Computed values

compound; space group; system; theory; result; expt.
TiTa3Nb2; No. 65; -; DFT-r2SCAN; magnetic moment 0.00 μB/atom; -
CuInGeTe4; No. 82; -; derived from HSE06, and from the study of doping limits (r2SCAN+rVV10, against HSE06's band edges); span between the two doping limits 0.37 eV; -
Hf5ZrN5; No. 12; -; DFT-r2SCAN; "shear modulus 141 GPa; Young's modulus 356 GPa"; -
β-elemental tin; -; (0 0 1) facet; DFT-r2SCAN; surface energy 0.48 J/m2; Sn (I41/amd): mean surface energy = 0.68 J/m² (solid at melting point)
gallium orthoarsenate (GaAsO4); No. 20; -; DFT-r2SCAN; formation energy -1.61 eV/atom; GaAsO4 (P3121): formation enthalpy = -240.6 kcal/mol (298 K)
chalcopyrite CdSnAs2; I-42d; -; DFT-r2SCAN; formation energy -0.20 eV/atom; formation enthalpy = -60.7 kJ/mol
MgCd2O3; No. 164; -; DFT-HSE06; volume 11.8 Å³/atom; -
Eu2IrH4; No. 139; -; DFT-r2SCAN; calculated band gap 0.00 eV; -